crystal	space group	functional	result
cubic LiEu₂(CN₂)Br₃	Fd3̄m, no. 227	DFT (r2SCAN)	mean Bader charge (Li) 0.91 e; mean Bader charge (Eu) 1.58 e; mean Bader charge (C) 1.73 e; mean Bader charge (N) -1.64 e; mean Bader charge (Br) -0.84 e
RbNa2Fe3(P2O7)2Cl	C2/c	r²SCAN+U	mean Bader charge (Rb) 0.90 e; mean Bader charge (Na) 0.90 e; mean Bader charge (Fe) 1.53 e; mean Bader charge (P) 3.87 e; mean Bader charge (O) -1.57 e; mean Bader charge (Cl) -0.75 e
2-MnP₄	-	DFT (r2SCAN)	mean Bader charge (Mn) 0.57 e; mean Bader charge (P) -0.14 e
Ca2BiNiO6	P21/m	r²SCAN+U	mean Bader charge (Ca) 1.60 e; mean Bader charge (Bi) 2.58 e; mean Bader charge (Ni) 1.45 e; mean Bader charge (O) -1.21 e
tetragonal Zr₄PtAu	P4/mcc, no. 124	DFT (r2SCAN)	mean Bader charge (Zr) 0.92 e; mean Bader charge (Pt) -1.98 e; mean Bader charge (Au) -1.72 e
orthorhombic FeAlF₅	Immm, no. 71	r²SCAN+U	mean Bader charge (Fe) 1.63 e; mean Bader charge (Al) 2.65 e; mean Bader charge (F) -0.86 e
Ag3Bi3ZrSe8	R-3m	r²SCAN+rVV10	mean Bader charge (Ag) 0.42 e; mean Bader charge (Bi) 1.13 e; mean Bader charge (Zr) 2.07 e; mean Bader charge (Se) -0.84 e
rhombohedral CaTi₄Te₈	R3̄m, no. 166	r²SCAN+rVV10	mean Bader charge (Ca) 1.45 e; mean Bader charge (Ti) 1.47 e; mean Bader charge (Te) -0.92 e
tetragonal ZrAg₂Zn	P4mm, no. 99	DFT (r2SCAN)	mean Bader charge (Zr) 1.14 e; mean Bader charge (Ag) -0.39 e; mean Bader charge (Zn) -0.36 e
FeRhAs6	C2/m	DFT (r2SCAN)	mean Bader charge (Fe) 0.40 e; mean Bader charge (Rh) -0.14 e; mean Bader charge (As) -0.04 e
tetragonal HgBeSe₂	P4̄m2, no. 115	DFT (r2SCAN)	mean Bader charge (Hg) 0.43 e; mean Bader charge (Be) 1.64 e; mean Bader charge (Se) -1.03 e
monoclinic CaCrF₅	C2/c, no. 15	r²SCAN+U	mean Bader charge (Ca) 1.71 e; mean Bader charge (Cr) 2.09 e; mean Bader charge (F) -0.76 e
tetragonal LaMnFeP₂	I4̄m2, no. 119	DFT (r2SCAN)	mean Bader charge (La) 1.56 e; mean Bader charge (Mn) 0.70 e; mean Bader charge (Fe) 0.41 e; mean Bader charge (P) -1.34 e
HgGaSbTe	R3m	r²SCAN+rVV10	mean Bader charge (Hg) 0.06 e; mean Bader charge (Ga) 0.46 e; mean Bader charge (Sb) -0.20 e; mean Bader charge (Te) -0.32 e
rhombohedral MgGa₂O₄	R3m, no. 160	DFT (r2SCAN)	mean Bader charge (Mg) 1.75 e; mean Bader charge (Ga) 1.97 e; mean Bader charge (O) -1.42 e
monoclinic FeNbO₄	C2/m, no. 12	r²SCAN+U	mean Bader charge (Fe) 1.97 e; mean Bader charge (Nb) 2.85 e; mean Bader charge (O) -1.21 e
Ni2GaAl2	P-3m1	DFT (r2SCAN)	mean Bader charge (Ni) -1.84 e; mean Bader charge (Ga) 0.17 e; mean Bader charge (Al) 1.75 e
orthorhombic SrIn₂Ga	Amm2, no. 38	DFT (r2SCAN)	mean Bader charge (Sr) 1.33 e; mean Bader charge (In) -0.41 e; mean Bader charge (Ga) -0.51 e
rhombohedral Li₈NpO₆	R3̄, no. 148	r²SCAN+U	mean Bader charge (Li) 0.88 e; mean Bader charge (Np) 2.38 e; mean Bader charge (O) -1.57 e
C14H14N2	P-1	r²SCAN+rVV10	mean Bader charge (C) 0.04 e; mean Bader charge (H) 0.08 e; mean Bader charge (N) -0.83 e
tvalchrelidzeite (Hg₃SbAsS₃)	-	r²SCAN+rVV10	mean Bader charge (Hg) 0.35 e; mean Bader charge (Sb) 1.23 e; mean Bader charge (As) -0.03 e; mean Bader charge (S) -0.75 e
tetragonal BaAuGa₃	I4mm, no. 107	DFT (r2SCAN)	mean Bader charge (Ba) 1.26 e; mean Bader charge (Au) -1.12 e; mean Bader charge (Ga) -0.05 e
tetragonal YAgIn₃	I4mm, no. 107	DFT (r2SCAN)	mean Bader charge (Y) 1.66 e; mean Bader charge (Ag) -0.90 e; mean Bader charge (In) -0.25 e
SrZn2As2	Pnma	DFT (r2SCAN)	mean Bader charge (Sr) 1.47 e; mean Bader charge (Zn) 0.48 e; mean Bader charge (As) -1.22 e